Computed values

Compound; Case; Theory; Remark; Result
bare α-Al2O3 (0001) substrate; "surface Al atom (bonded to 5 O; 1.5 Å below the adsorbate-free surface's top heavy atom) beside intact adsorbed SiHCl3, surface coverage 0.73 nm⁻²"; PBEsol ΔSCF on r2SCAN+rVV10 geometries; "its lab check passed, but had no case like this; at best metastable, as a reacted form is lower; a bond of the surface opens"; ΔBE(Al 2p3/2) vs. the substrate peak 0.23 eV
AlN(0001) with 0.75 ML OH and 0.25 ML H2O together capping every top Al atom; "surface Al atom (bonded to O and 3 N; 1.8 Å below the surface's top heavy atom; one of 12 alike)"; r2SCAN ΔSCF on r2SCAN+rVV10 geometries; "its lab check passed, but had no case like this; the slab has an unscreened polarization field; the surface is metastable, as it has a lower form; the slab's own field lowers the top's lines by roughly 0.55 eV against the substrate's"; "ΔBE(Al 2p3/2) vs. the substrate peak -0.21 eV; Al 2p3/2 XPS shift due to initial-state effects, measured from the substrate's own peak -0.48 eV"
clean RuAl(110); Al atom (bonded to 3 N, and to 2 Ru and Al of the surface) of intact adsorbed Al(NMe2)3, surface coverage 1.00 nm⁻²; PBEsol ΔSCF on r2SCAN+rVV10 geometries; not checked against measurements; core-level Al 2p3/2 binding-energy shift (relative to Al bonded to 3 N in gaseous Al(NMe2)3, after adding the adsorbate-free surface's work function) -0.51 eV
bare monoclinic HfO2(-111); Al atom (bonded to 2 C and Cl, and to O of the surface) of intact adsorbed AlMe2Cl, coverage 0.76 per nm²; PBEsol ΔSCF on r2SCAN+rVV10 geometries; not checked against measurements; Al 2p3/2 CLS (reference: Al bonded to 2 C and Cl in AlMe2Cl gas) -2.04 eV
bare W(110); "Al atom (in C2H6Al; bonded to 2 C, and to 4 W of the surface) of reacted AlMe2Cl (split into C2H6Al (on W) and Cl (on W)), coverage 0.88 per nm²"; r2SCAN ΔSCF on r2SCAN+rVV10 geometries; "not checked against measurements; other products may be lower"; "Al 2p3/2 binding energy shift relative to Al bonded to 2 C and Cl in gas-phase AlMe2Cl, with the work function of the adsorbate-free surface added -3.30 eV; initial-state part of the Al 2p3/2 shift (relative to Al bonded to 2 C and Cl in gaseous AlMe2Cl, after adding the adsorbate-free surface's work function) -0.02 eV; final-state (screening) part of the Al 2p3/2 shift (relative to Al bonded to 2 C and Cl in gaseous AlMe2Cl, after adding the adsorbate-free surface's work function) -3.28 eV"
clean NiAl(110); "surface Al atom (bonded to 6 Ni and 3 Al, and to F of the adsorbate; 0.2 Å above the adsorbate-free surface's top heavy atom; one of 4 alike) beside intact adsorbed MoF6, surface coverage 1.08 nm⁻²"; RPBE ΔSCF on r2SCAN+rVV10 geometries; "its lab check passed, but had no case like this; partly dissociated, with a bond stretched by over 18%"; ΔBE(Al 2p3/2) vs. the substrate peak 0.42 eV
β-Si3N4(0001) surface with 6.0 NH2 and 6.0 NH groups per nm²; Al atom (bonded to 3 N, and to N of the surface) of intact adsorbed Al(NMe2)3, surface coverage 0.67 nm⁻²; PBEsol ΔSCF on r2SCAN+rVV10 geometries; not checked against measurements; core-level Al 2p3/2 binding-energy shift (relative to Al bonded to 3 N in gaseous Al(NMe2)3) -2.07 eV
SiO2(101) (α-cristobalite, single SiOH: 4.9 nm⁻²); "Al atom (in AlClH2N; bonded to N and Cl, and to 2 O of the surface) of the adsorbed product of the step O-AlCl2* + NH3 → O-AlCl(NH2)* + HCl (earlier: AlCl3 monomer binds at O-H and loses Cl as HCl), surface coverage 0.61 nm⁻²"; HSE06 ΔSCF on r2SCAN+rVV10 geometries; "not checked against measurements; the product may have lower forms"; aluminum 2p3/2 core-electron binding energy shift (ΔCEBE) from Al bonded to 3 Cl in gaseous AlCl3 -2.09 eV
TiN(111) with a mixed O/OH termination (O:OH = 2:1) filling all sites of the next N layer; Al atom (bonded to 3 Cl, and to O of the surface) of intact adsorbed AlCl3, surface coverage 1.08 nm⁻²; r2SCAN ΔSCF on r2SCAN+rVV10 geometries; "not checked against measurements; an idealized termination"; "E_B(Al 2p3/2) + Φ(adsorbate-free surface) − E_B(Al 2p3/2 of Al bonded to 3 Cl in gas-phase AlCl3) -3.81 eV; initial-state Al 2p3/2 CLS vs Al bonded to 3 Cl in AlCl3(g), after adding Φ of the adsorbate-free surface -2.05 eV; Al 2p3/2 binding-energy shift due to final-state effects, relative to aluminum bonded to 3 chlorine atoms in gaseous AlCl3, after adding the work function of the surface without adsorbates -1.76 eV"
Si(100)-(2×1), with one H on each dimer atom; "Al atom (in C2H6Al; bonded to 2 C, and to Si of the surface) of the adsorbed product of the step Si-H* + AlMe3 → Si-AlMe2* + CH4, coverage 0.85 per nm²"; r2SCAN ΔSCF on r2SCAN+rVV10 geometries; "not checked against measurements; the product may have lower forms"; "XPS chemical shift of Al 2p3/2 with respect to Al bound to 3 C in gaseous trimethylaluminium -1.29 eV; initial-state part of the Al 2p3/2 shift (relative to Al bonded to 3 C in gaseous AlMe3) 0.94 eV; final-state (screening) part of the Al 2p3/2 shift (relative to Al bonded to 3 C in gaseous AlMe3) -2.23 eV"